| Crystal | Case | Theory | Remark | Result |
|---|---|---|---|---|
| methylated a-SiO2 representing SiOCH, with surface densities of 2.8 nm⁻² for Si-CH3 and 1.4 nm⁻² for OH | bis(ethylcyclopentadienyl)ruthenium adsorbed on a full inhibitor layer of methanesulfonic acid (bound by MeSO3H + OH* → CH3SO3* + H2O; 0.7 per nm²), 1.45 nm² cell | r2SCAN+rVV10 | one patch of a glass that a learned potential made; the slab may have a lower form | nearest-neighbour distance from the molecule's H to surface O 2.53 Å; height of the precursor Ru atom above the topmost heavy atom of the undisturbed layer 1.2 Å; sum of the Bader net atomic charges over the adsorbed molecule 0.01 e |
| amorphous Al2O3 with 7.2×10¹⁴ OH/cm² | Mo(C6H6)2 adsorbed on a full inhibitor layer of bis(dimethylamino)dimethylsilane (bound by SiMe2(NMe2)2 + H* → SiC4H12N* + C2H7N; 1.8 per nm²), 1.11 nm² cell | r2SCAN+rVV10 | one patch of a glass that a learned potential made; the slab has a lower form | nearest-neighbour distance from the molecule's H to surface O 2.47 Å; height of the precursor Mo atom above the topmost heavy atom of the undisturbed layer 2.5 Å; sum of the Bader net atomic charges over the adsorbed molecule 0.01 e |
| model native oxide of W: a-WO3, 4.1 OH nm⁻² | bis(ethylcyclopentadienyl)ruthenium adsorbed on a full inhibitor layer of (dimethylamino)trimethylsilane (bound by SiMe3(NMe2) + H* → SiC3H9* + C2H7N; 2.7 per nm²), 1.46 nm² cell | r2SCAN+rVV10 | one patch of a glass that a learned potential made | nearest-neighbour distance from the molecule's H to surface O 2.46 Å; height of the precursor Ru atom above the topmost heavy atom of the undisturbed layer 1.5 Å; sum of the Bader net atomic charges over the adsorbed molecule 0.00 e |
| amorphous HfO2 with 6.7×10¹⁴ OH/cm² | bis(cyclopentadienyl)dimethylhafnium adsorbed on a full inhibitor layer of trimethoxy(propyl)silane (bound by Si(nPr)(OMe)3 + H* → SiC5H13O2* + CH4O; 2.5 per nm²), less one molecule per cell,, 1.19 nm² cell | r2SCAN+rVV10 | one patch of a glass that a learned potential made | nearest-neighbour distance from the molecule's H to surface O 2.30 Å; height of the precursor Hf atom above the topmost heavy atom of the undisturbed layer 0.6 Å; sum of the Bader net atomic charges over the adsorbed molecule 0.00 e |
| TiN(111), with a full layer of O in the places of the next N, and H on one O in three, carrying the product of O-H* + RuCp2 → O-Ru(C5H5)* + CpH | H2 adsorbed, 0.93 nm² cell | r2SCAN+rVV10 | - | nearest-neighbour distance from the molecule's H to surface O 2.50 Å; sum of the Bader net atomic charges over the adsorbed molecule 0.00 e |
| amorphous InGaZnO4 with 6.9×10¹⁴ OH/cm² | bis(ethylcyclopentadienyl)ruthenium adsorbed on a full inhibitor layer of (dimethylamino)trimethylsilane (bound by SiMe3(NMe2) + H* → SiC3H9* + C2H7N; 3.4 per nm²), less one molecule per cell,, 1.16 nm² cell | r2SCAN+rVV10 | one patch of a glass that a learned potential made; the slab has a lower form | nearest-neighbour distance from the molecule's H to surface O 2.51 Å; height of the precursor Ru atom above the topmost heavy atom of the undisturbed layer 1.6 Å; sum of the Bader net atomic charges over the adsorbed molecule 0.00 e |
| amorphous MoO3 with 4.1 OH per nm² (a model of molybdenum's native oxide) | H2O adsorbed on a full inhibitor layer of (dimethylamino)trimethylsilane (bound by SiMe3(NMe2) + H* → SiC3H9* + C2H7N; 2.7 per nm²), 1.46 nm² cell | r2SCAN+rVV10 | one patch of a glass that a learned potential made | nearest-neighbour distance from the molecule's H to surface O 1.88 Å; sum of the Bader net atomic charges over the adsorbed molecule -0.02 e |
| amorphous TiO2 with 4.1×10¹⁴ OH/cm² | H2O adsorbed on a full inhibitor layer of (dimethylamino)trimethylsilane (bound by SiMe3(NMe2) + H* → SiC3H9* + C2H7N; 3.4 per nm²), 1.46 nm² cell | r2SCAN+rVV10 | one patch of a glass that a learned potential made | nearest-neighbour distance from the molecule's H to surface O 2.05 Å; sum of the Bader net atomic charges over the adsorbed molecule -0.01 e |
| OH/4H-SiC(0001) (one OH on every first-layer Si) | bis(ethylcyclopentadienyl)ruthenium adsorbed, 0.98 nm² cell | r2SCAN+rVV10 | on the hexagonally stacked one of this polytype's two terraces | nearest-neighbour distance from the molecule's H to surface O 2.32 Å; sum of the Bader net atomic charges over the adsorbed molecule 0.02 e |
| Cu(111) (clean surface) | H2 adsorbed on a full inhibitor layer of HCOOH (bound by HCOOH → CHO2* + ½ H2; 6.7 per nm²), 1.48 nm² cell | r2SCAN+rVV10 | - | nearest-neighbour distance from the molecule's H to surface O 2.53 Å; sum of the Bader net atomic charges over the adsorbed molecule 0.00 e |